Simulation summary

cubic Laves phase Zn₂Zr | r2SCAN+SOC | lowest Γ-point phonon frequency excluding acoustic modes (imaginary reported as negative): 107.8 1/cm
Li4AsI (I4/mmm) | PET-OMAD-S (machine-learned potential) | lowest Γ-point phonon frequency excluding acoustic modes (imaginary reported as negative): -59.30 1/cm
wurtzite indium(III) antimonide | LDA | lowest Γ-point phonon frequency excluding acoustic modes (imaginary reported as negative): 29.16 1/cm
ordered Ga₀.₅Al₀.₅P (P4̄m2) | LDA | lowest Γ-point phonon frequency excluding acoustic modes (imaginary reported as negative): 117.7 1/cm
PtTaS₄, isolated sheet | PET-MAD-S 1.6 (machine-learned potential) | lowest Γ-point phonon frequency excluding acoustic modes (imaginary reported as negative): -119.2 1/cm
ordered AuInS₀.₅Se₁.₅ (C2) | MACE-MPA-0 (machine-learned potential) (remark: doubtful: it relaxed to a cell whose proportions differ from the given one's by over 8%) | lowest Γ-point phonon frequency excluding acoustic modes (imaginary reported as negative): 38.86 1/cm
BiSbSe₃, isolated sheet | SevenNet-l3i5 (machine-learned potential) | lowest Γ-point phonon frequency excluding acoustic modes (imaginary reported as negative): 32.52 1/cm
Ga₃As₂Sb (Imm2), under biaxial strain of -2% in the (100) plane | MACE-MPA-0+D3(BJ) (machine-learned potential) | lowest Γ-point phonon frequency excluding acoustic modes (imaginary reported as negative): 60.45 1/cm
rock salt indium monotelluride, -3.6% (001) biaxial strain, out-of-plane dimension fixed | PET-OMat-S (machine-learned potential) | lowest Γ-point phonon frequency excluding acoustic modes (imaginary reported as negative): 55.37 1/cm
Pb2RuTaO6 (P4/mmm) | MACE-MPA-0 (machine-learned potential) | lowest Γ-point phonon frequency excluding acoustic modes (imaginary reported as negative): -63.70 1/cm
lanthanum yttrium sulfide (P3m1), ε_[112̄0] = +1%, uniaxial | MACE-MPA-0+D3(BJ) (machine-learned potential) | lowest Γ-point phonon frequency excluding acoustic modes (imaginary reported as negative): 73.44 1/cm
NiIrGe₂ (Pmn2₁) | PET-OMat-S (machine-learned potential) | lowest Γ-point phonon frequency excluding acoustic modes (imaginary reported as negative): 70.41 1/cm
ordered Ge₀.₃₇₅Si₀.₆₂₅ (P3m1), -1.5% (0001) biaxial strain, out-of-plane dimension fixed | GFN1-xTB (tight binding) | lowest Γ-point phonon frequency excluding acoustic modes (imaginary reported as negative): 51.50 1/cm
GaGe₂SbTe₅ (P3m1) | rVV10 | lowest Γ-point phonon frequency excluding acoustic modes (imaginary reported as negative): -52.23 1/cm
SnPb (R3̄m), under biaxial strain of +1.5% in the (101̄0) plane | PBE | lowest Γ-point phonon frequency excluding acoustic modes (imaginary reported as negative): 25.54 1/cm
Ti₂Co (Fm3̄m) | PBEsol | lowest Γ-point phonon frequency excluding acoustic modes (imaginary reported as negative): 244.3 1/cm
Nb₂S₅ (I4/mmm) | SevenNet-l3i5 (machine-learned potential) | lowest Γ-point phonon frequency excluding acoustic modes (imaginary reported as negative): -93.60 1/cm
hcp lanthanum, under biaxial strain of -0.8% in the (0001) plane | LDA | lowest Γ-point phonon frequency excluding acoustic modes (imaginary reported as negative): 28.80 1/cm
AgAuO₈Br₂ (R3m) | LDA | lowest Γ-point phonon frequency excluding acoustic modes (imaginary reported as negative): -79.92 1/cm
Ca2ScNbO6 (Pmm2) | MACE-MPA-0 (machine-learned potential) | lowest Γ-point phonon frequency excluding acoustic modes (imaginary reported as negative): 57.25 1/cm
MnAu2 (I4/mmm) | PET-OMat-S (machine-learned potential) | lowest Γ-point phonon frequency excluding acoustic modes (imaginary reported as negative): 101.2 1/cm
1T-zirconium ditelluride (P3̄m1) | rVV10 | lowest Γ-point phonon frequency excluding acoustic modes (imaginary reported as negative): 96.63 1/cm
AlNi₂W (Fm3̄m), under 16 GPa pressure | EAM (force field) | lowest Γ-point phonon frequency excluding acoustic modes (imaginary reported as negative): 219.6 1/cm
LiHgP (F-43m), +3% biaxial strain in the (111) plane | LDA | lowest Γ-point phonon frequency excluding acoustic modes (imaginary reported as negative): 141.4 1/cm
InGaN2 (P3m1), -1% biaxial strain in the (10-10) plane | GFN1-xTB (tight binding) | lowest Γ-point phonon frequency excluding acoustic modes (imaginary reported as negative): 77.50 1/cm
B₆N₅Sb (Cm) | GFN1-xTB (tight binding) | lowest Γ-point phonon frequency excluding acoustic modes (imaginary reported as negative): 123.1 1/cm
cubic K3Bi (Fm-3m) | PBEsol | lowest Γ-point phonon frequency excluding acoustic modes (imaginary reported as negative): 55.28 1/cm
AlInO₃ (R3c) | PBE | lowest Γ-point phonon frequency excluding acoustic modes (imaginary reported as negative): 133.6 1/cm
GeScSbS₄ (I4̄m2) | MACE-MPA-0 (machine-learned potential) | lowest Γ-point phonon frequency excluding acoustic modes (imaginary reported as negative): -161.1 1/cm
Pb2BiTaO6 (Amm2) | SevenNet-0+D3(BJ) (machine-learned potential) | lowest Γ-point phonon frequency excluding acoustic modes (imaginary reported as negative): 40.89 1/cm
Nb₂ScLaO₈ (I4̄) | MACE-MPA-0 (machine-learned potential) | lowest Γ-point phonon frequency excluding acoustic modes (imaginary reported as negative): 89.05 1/cm
ordered InP₀.₂₅As₀.₇₅ (P4̄3m), ε_[111] = +1.6%, uniaxial | PBEsol | lowest Γ-point phonon frequency excluding acoustic modes (imaginary reported as negative): 50.81 1/cm